* IrPS [P2$_1$3, No. 198]: r²SCAN+rVV10 mean surface energy of the equilibrium shape 2.13 J/m², share of the equilibrium shape on its main form of face 58 %, flatness of the equilibrium shape 1, elongation of the equilibrium shape 1, formation energy of a 5 nm particle -0.620 eV per atom